DFT results

When Rh substituting for Zn in Cu2ZnSnS4 in I-4 (1 in 4) is calculated with DFT-r2SCAN, the lattice parameter along the a axis is 5.437 Å, the c lattice constant is 10.69 Å, the average of the 4 shortest interatomic distances from the doping site is 2.297 Å and the volume change per atom is -0.335 %. When Al substituting for Ge in Y2AgGe2 in P4/mbm (1 in 12) is calculated with DFT-r2SCAN, the lattice parameter along the a axis is 7.143 Å, the c lattice constant is 4.275 Å, the average of the 9 shortest interatomic distances from the doping site is 2.921 Å and the volume change per atom is 0.554 %. We ran DFT-r2SCAN on intermetallic YCu3Al2 in P6/mmm and found that its lattice parameter along the a axis is 5.251 Å and its c lattice constant is 3.945 Å. We ran DFT-r2SCAN on intermetallic TiRhCoSn in F-43m (remark: not the ground state) and found that its lattice parameter along the a axis is 6.216 Å. We ran DFT-r2SCAN on Hf substituting for Ta in TaPt6Ga in P4/mmm (1 in 4) and found that its lattice parameter along the a axis is 3.955 Å, its c lattice constant is 7.861 Å, its average of the 12 shortest interatomic distances from the doping site is 2.805 Å and its volume change per atom is 0.275 %. We ran DFT-r2SCAN on intermetallic MgZrIrIn in F-43m and found that its lattice parameter along the a axis is 6.597 Å. We ran DFT-r2SCAN on intermetallic LaMnAl3 in Pm-3m and found that its lattice parameter along the a axis is 4.609 Å. We ran DFT-r2SCAN on SnIn2GeTe4 in P2/m and found that its lattice parameter along the a axis is 7.559 Å, its b-axis lattice constant is 4.398 Å, its c lattice constant is 7.596 Å and its angle between the a and c axes of the conventional cell is 109.0 degrees. We ran DFT-r2SCAN on indium on the aluminum site (8-fold site) in intermetallic TiIr2RhAl4 in R-3m (1/16 substitution) (remark: not the ground state) and found that its lattice parameter along the a axis is 4.296 Å, its c lattice constant is 21.24 Å, its average of the 8 shortest interatomic distances from the doping site is 2.694 Å and its volume change per atom is 1.632 %. Experiment gives GdIr2 (Fd-3m) a = 7.55 Å (C15 Cu2Mg type). We ran DFT-PBEsol on GdIr2 in Fd-3m and found that its lattice parameter along the a axis is 7.513 Å. We ran DFT-r2SCAN on intermetallic HfNiGa in P-62m and found that its lattice parameter along the a axis is 6.826 Å, its c lattice constant is 3.382 Å, its crystallographic density Dx is 11.20 g/cm3, its average nearest-neighbour interatomic distance is 2.553 Å and its closest atom–atom distance is 2.454 Å. When In4PAs2Sb in I-4 is calculated with DFT-r2SCAN, the lattice parameter along the a axis is 6.170 Å and the c lattice constant is 12.32 Å. When zinc on the nickel site (site 3 of 4) in intermetallic Ni4Cu3Al7 in Amm2 (Zn doping level: 25%) is calculated with DFT-r2SCAN, the lattice parameter along the a axis is 2.788 Å, the b-axis lattice constant is 4.157 Å, the c lattice constant is 31.00 Å, the average of the 8 shortest interatomic distances from the doping site is 2.637 Å and the volume change per atom is 5.267 %. Experiment gives Ca2ZnN2 (I4/mmm) a = 3.583, c = 12.658 Å. When calcium zinc nitride (Ca2ZnN2) in I4/mmm is calculated with DFT-PBEsol, the lattice parameter along the a axis is 3.550 Å, the c lattice constant is 12.46 Å, the crystallographic density Dx is 3.670 g/cm3, the average nearest-neighbour interatomic distance is 2.044 Å and the average distance from Zn to its 2 nearest neighbors is 1.824 Å. We ran DFT-PBEsol on intermetallic PtIn5 in C2/m and found that its lattice parameter along the a axis is 9.922 Å, its b-axis lattice constant is 9.934 Å and its c lattice constant is 7.415 Å. We ran DFT-HSE06 on potassium manganese hydride (K2MnH6) in Fm-3m and found that its lattice parameter along the a axis is 8.198 Å, its crystallographic density Dx is 1.678 g/cm3, its average nearest-neighbour interatomic distance is 1.928 Å and its closest atom–atom distance is 1.642 Å.